Crystal	Symmetry	Theory	Bulk modulus B [GPa]
monoclinic Sr4Cu2O7	C2/m	r2SCAN+U	77
monoclinic Y6Ir2O	P21/c	r2SCAN	76
orthorhombic Ni3Rh5	Cmmm	PBEsol	256
orthorhombic Ca3Ag2Sn3	Cmcm	r2SCAN	51
orthorhombic CuRuO4	Cmmm	r2SCAN	205
MoSi2-type OsAl2	-	r2SCAN	206
V3MoO6	R3	r2SCAN	213
tetragonal In2AlSb3	I-4m2	r2SCAN+rVV10	50
SrNb7O9	P4/mmm	r2SCAN	216
orthorhombic ScPdP	Pnma	r2SCAN	146
rhombohedral BiInTe2	R-3m	r2SCAN+rVV10	37
rhombohedral Si8Te7Se	R3m	r2SCAN+rVV10	41